BiSb3S2Te4 (space group Cm), +1.6% uniaxial strain along [100] by PBE+D3(BJ) => distance from bismuth to the furthest atom in its first coordination sphere 3.216 Å, mean transverse normal strain -0.394 %
GeBiSbTe4 (space group #3), biaxially strained by -1.2% in the (001) plane by PBE => distance from bismuth to the furthest atom in its first coordination sphere 3.428 Å, ε⊥ (normal to the (001) plane) 1.089 %
bismuth(III) phosphate (space group #63), biaxially strained by +1.5% in the (010) plane by PBEsol => distance from bismuth to the furthest atom in its first coordination sphere 2.667 Å, ε⊥ (normal to the (010) plane) -0.707 %
Mg3AsBi (space group Cmme), at 2 GPa by PBE => distance from bismuth to the furthest atom in its first coordination sphere 3.066 Å, volume change -4.929 %
Bi4AsO4Br (space group C2/m), at 1 GPa by PBE => distance from bismuth to the furthest atom in its first coordination sphere 2.425 Å, volume change -2.157 %
Bi4AsO4I (space group #12), uniaxially strained by +1.5% along [001] by r²SCAN => distance from bismuth to the furthest atom in its first coordination sphere 2.457 Å, mean transverse normal strain -0.298 %
Zn3Bi2S2Cl8 (space group #12), biaxially strained by -0.5% in the (001) plane by PBE+D3(BJ) => distance from bismuth to the furthest atom in its first coordination sphere 3.063 Å, ε⊥ (normal to the (001) plane) 0.447 %
CuBiTeSe (space group Pmc21), +1% biaxial strain in the (100) plane by PBE => distance from bismuth to the furthest atom in its first coordination sphere 3.286 Å, ε⊥ (normal to the (100) plane) -0.591 %
Bi4PO4I (space group #12), biaxially strained by -1% in the (010) plane by PBEsol => distance from bismuth to the furthest atom in its first coordination sphere 2.410 Å, ε⊥ (normal to the (010) plane) 0.662 %
NaScBi2Sb2 (space group #38) by PBE => distance from bismuth to the furthest atom in its first coordination sphere 3.551 Å
Bi2SbGaTe6 (space group #8), biaxially strained by +1.5% in the (100) plane by rev-vdW-DF2 => distance from bismuth to the furthest atom in its first coordination sphere 3.304 Å, ε⊥ (normal to the (100) plane) -1.834 %
NbBi2O6 (space group #61), P = 5 GPa by r²SCAN => distance from bismuth to the furthest atom in its first coordination sphere 2.654 Å, volume change -6.407 %
Ba2BiTaO6 (space group #25), biaxially strained by +4.5% in the (100) plane by PBE => distance from bismuth to the furthest atom in its first coordination sphere 2.566 Å, ε⊥ (normal to the (100) plane) -1.751 %
LiBiZr2Se6 (space group #25) by PBEsol => distance from bismuth to the furthest atom in its first coordination sphere 2.896 Å
Bi3V3N8 (space group #6), uniaxially strained by +1.2% along [100] by PBE => distance from bismuth to the furthest atom in its first coordination sphere 2.340 Å, mean transverse normal strain -0.197 %
Ba2Bi2O5 (space group #14), biaxially strained by -1.2% in the (001) plane by r²SCAN => distance from bismuth to the furthest atom in its first coordination sphere 2.466 Å, ε⊥ (normal to the (001) plane) 1.163 %